GGA-PBE run on FeNb4Si [P4/mcc, no. 124] finished: min. plasma freq. over all directions = 2.42 eV, maximum directional plasma frequency ωp,max = 2.83 eV, square root of the Fermi-surface average of v_F² = 1.95 10⁵ m/s, ρλ product = 16.3 10⁻¹⁶ Ω m², best-axis ρλ product = 13.5 10⁻¹⁶ Ω m², product of bulk resistivity and mean free path along the least favourable axis = 18.1 10⁻¹⁶ Ω m²